formula; case; method; remark; E(2 OH) − E(intact molecule) [eV]
water interstitial (H2O or 2 OH) in a-InGaZnO₄ (low density, 4.75 g cm⁻³); mean over sites beside voids; DFT-r2SCAN; "a learned potential made the glass; not checked against measurements, and a related check on crystals missed"; -0.45